Calculated properties

formula; symmetry; system; method; average outward movement of the atoms coordinating the defect site [Å]; maximum atomic displacement in the host lattice [Å]
trigonal ordered WSe₁.₇₅Te₀.₂₅; P3m1, No. 156; neutral W vacancy (site 2 of 4), supercell size: 36 atoms; PBE+D3(BJ); -0.016; 0.046
HfPtSi; Pnma; neutral Hf vacancy, 24-atom cell; DFT (PBEsol); -0.029; 0.134
orthorhombic AlHfZr; Ima2, No. 46; neutral Zr vacancy, supercell size: 24 atoms; DFT-LDA; -0.087; 1.550
SnGe3; P-4m2; neutral Sn-on-Ge antisite (next to 4 Ge), 32-atom cell; DFT (PBEsol); 0.133; 0.133
PtPdTe2S2; Pm; neutral S vacancy (next to 2 Pd and 1 Pt), 24-atom cell; PBE+D3(BJ); 0.047; 0.230
monoclinic AlGa₂In₂P₅; Cm, No. 8; neutral Ga on the P site (next to 2 Al, 1 Ga and 1 In), supercell size: 30 atoms; DFT (PBEsol); 0.069; 0.141
delta-molybdenum mononitride; P6₃mc, No. 186; neutral Mo vacancy (site 2 of 2), supercell size: 32 atoms; DFT (PBE); 0.003; 0.129
rhombohedral MgY₂; R32, No. 155; neutral Y vacancy (next to 6 Mg and 6 Y), supercell size: 24 atoms; DFT (PBEsol); 0.013; 0.106
orthorhombic TiN (titanium(III) nitride); Immm, No. 71; neutral N vacancy, 32-atom simulation cell, +1% equibiaxial strain parallel to (110); DFT (PBEsol); 0.098; 0.105
rhombohedral BGaSb₂; R3m, No. 160; neutral Sb vacancy (next to 1 B and 3 Ga), supercell size: 28 atoms; DFT (PBEsol); -0.429; 0.705
trigonal As₂Ga₃Sb; P3m1, No. 156; neutral Ga vacancy (site 2 of 6), supercell size: 36 atoms; DFT (PBE); -0.176; 0.280
CrB-type tantalum monoboride; -; neutral Ta vacancy, supercell size: 28 atoms; DFT (PBEsol); -0.004; 0.074
rhombohedral AlInO₃; R32, No. 155; neutral Al vacancy, supercell size: 40 atoms; DFT (PBEsol); 0.225; 0.269
trigonal MoSTe₃V; P3m1, No. 156; neutral Mo vacancy, supercell size: 24 atoms; PBE+D3(BJ); -0.095; 0.107
orthorhombic As₃GaIn₃P; Pmm2, No. 25; neutral In on the Ga site, supercell size: 32 atoms; DFT (PBEsol); 0.139; 0.141
tetragonal Pb₂Rh; I4/mcm, No. 140; neutral Pb on the Rh site, supercell size: 24 atoms; DFT (PBE); 0.142; 0.178